Calculated properties

r²SCAN gives S impurity at the Σ9 (221)[1-10] symmetric tilt grain boundary in face-centered cubic Ir (solute on the Ir site 0.9 Å away from the interface plane, boundary area of 0.89 nm² per solute atom) (remark: this method missed its lab check; the solute relaxes over 1 Å off that site) an E_seg vs. substitutional solute in bulk Ir (E_seg < 0: segregation favored) of -1.28 eV.